Calculated properties

crystal & case & theory & remark & result \\
\hline
O-site N dopant in amorphous InGaZnO (In/Ga/Zn = 2/1/2) & O site with d(O–Ga) = 1.90 Å and d(O–Zn) = 2.05, 2.05, 2.05 Å in the defect-free cell, ε$_{F}$ at CBM, μ = ½E(N$_{2}$) and ½E(O$_{2}$) & r2SCAN & a learned potential made the glass; not checked against measurements, and a related check on crystals missed; a single hole may be bound too weakly; one site in one model & E$_{f}$ (q = 0) 4.41 eV \\
cyclo[C(CH)CHCHCHCH]* on Ni-terminated δ-Ni$_{2}$Si(100) (b < a < c setting) & - & RPBE//rev-vdW-DF2 & the same calculation in rev-vdW-DF2 missed its lab check & E$_{form}$ using CH$_{4}$ gas and H$_{2}$ gas as references 7.95 eV \\
one F atom replacing one O atom in a-InGaZnO$_{4}$ at a reduced density of 5.53 g/cm³ & at an O site originally bonded to Zn at 2.07 Å, In at 2.09 Å, In at 2.15 Å, Zn at 2.17 Å, Fermi level at the conduction band minimum, against ½F2 and ½O2 & HSE06 (relaxed in HSE06) & a learned potential made the glass; not checked against measurements; one site in one model & E$_{f}$ (q = +1) -0.88 eV \\
F_i defect in amorphous In-Ga-Zn oxide, cation ratio In:Ga:Zn = 1:3:2 & site occupied as fluoride at defect charge -1, F bound 1.91 Å from Ga and 2.16 Å from Zn, electron chemical potential at the CBM, ½F$_{2}$ reference state & HISS & a learned potential made the glass; not checked against measurements; one site in one model & E$_{f}$ (q = -1) -4.07 eV \\
CH$_{3}$CHCHCH$_{2}$/Ru(10-15) & - & r2SCAN+rVV10//rev-vdW-DF2 & the same calculation in rev-vdW-DF2 missed its lab check & E$_{form}$ using CH$_{4}$ gas and H$_{2}$ gas as references 1.70 eV \\
SiH$_{3}$SiH$_{2}$ adsorbate on the silicon-terminated (112) face of tetragonal-phase MoSi$_{2}$ & - & RPBE//rev-vdW-DF2 & the same calculation in rev-vdW-DF2 missed its lab check & E$_{form}$ using SiH$_{4}$ gas and H$_{2}$ gas as references -0.37 eV \\
AlCl2 adsorbed on Al-terminated θ-CuAl2(001) & - & optB88-vdW//rev-vdW-DF2 & the same calculation in rev-vdW-DF2 missed its lab check & formation energy E$_{f}$ with respect to solid aluminum and gaseous HCl and H$_{2}$ -3.46 eV \\
CH$_{3}$C(O)CHC(CH$_{2}$)O(ads) on B-precovered Rh(111) with an B areal density of 23.5 × 10^14 cm⁻² & simulation cell of 1.57 nm² in the surface plane & r2SCAN+rVV10//rev-vdW-DF2 & the same calculation in rev-vdW-DF2 missed its lab check on clean surfaces; the surface itself rearranges; the layer has a lower arrangement that the search missed; the search may have missed a lower arrangement of the layer; the slab's lower magnetic state isn't used & E$_{form}$ (ref. CH$_{4}$(g), H$_{2}$O(g), H$_{2}$(g)) 2.84 eV \\
Mo(CH$_{3}$)Cl/Mo(321) & - & optB88-vdW//rev-vdW-DF2 & the same calculation in rev-vdW-DF2 missed its lab check & formation energy ΔE$_{f}$ with respect to solid molybdenum and gaseous CH$_{4}$, HCl and H$_{2}$ -1.83 eV \\
AlCp adsorbed on Al/Ir-terminated IrAl(110) & - & rev-vdW-DF2 & this method missed its lab check & formation energy (against AlCp(g)) -3.34 eV; formation energy E$_{f}$ with respect to solid aluminum and gaseous CH$_{4}$ and H$_{2}$ 3.38 eV \\
Ir(CF$_{3}$C(O)CC(CF$_{3}$)O)(CO)$_{2}$/Ir(211) adsorption system & - & optB88-vdW//rev-vdW-DF2 & the same calculation in rev-vdW-DF2 missed its lab check; some starts fell apart, so it may be short-lived & formation energy relative to Ir(s), CH$_{4}$(g), H$_{2}$O(g), HF(g) and H$_{2}$(g) 10.17 eV \\
TiCl$_{2}$(ads) on TiSi(210) (Si-term., b < c < a) & - & RPBE//rev-vdW-DF2 & the same calculation in rev-vdW-DF2 missed its lab check & formation energy E$_{f}$ with respect to solid titanium and gaseous HCl and H$_{2}$ -3.22 eV \\